Q: What does PET-MAD-S 1.6 (machine-learned potential) give for tetragonal I1 Mg1 S2 Sc1 (space group I-4m2)?
A: The lowest zone-center optical phonon frequency (negative if imaginary) is 60.27 1/cm.